First-principles data

Within PBEsol, Ga3P2As (I-4m2) is found to have an effective mass of electrons of 0.10 m₀.

Within r²SCAN, cuprous aluminum tetrabromide (CuAlBr4) (I-4) is found to have an effective mass of electrons of 0.36 m₀.

Within BEEF-vdW, Rb2SrCaAs2 (P-4m2) is found to have an effective mass of electrons of 0.22 m₀.

Lu2H2ClI3 (P3m1) was studied in r2SCAN+rVV10, where its effective mass of electrons equals 0.77 m₀.

Within PBEsol, CsBiS2 (R3m) is found to have an effective mass of electrons of 0.22 m₀.

Within PBEsol, Re2AlGaSi2 (P21/m) ((2+2) SL) (remark: doubtful: the gap is so narrow that the bands may be inverted) is found to have an effective mass of electrons of 0.52 m₀.

Within r²SCAN, rhombohedral perovskite potassium metaniobate is found to have an effective mass of electrons of 0.79 m₀.

Within r²SCAN, Cd2MgSe2Te (Imm2) is found to have an effective mass of electrons of 0.14 m₀.

Within HSE06, gallium monophosphide (GaP) (P42/mnm) is found to have an effective mass of electrons of 0.27 m₀. Experiment gives GaP (F-43m) an electron mass of 0.35 m_e (298 K).

LaCmBr3Cl3 (P-6) (1 + 1 superlattice) was studied in r²SCAN (remark: doubtful), where its effective mass of electrons equals 8.90 m₀.

Within GAM, Sr2OTe (P4/nmm) is found to have an effective mass of electrons of 0.38 m₀.

Within r²SCAN, SrLiCuO2 (Imma) ((1+1) SL) (remark: doubtful: two programs disagree under PBEsol) is found to have an effective mass of electrons of 0.92 m₀.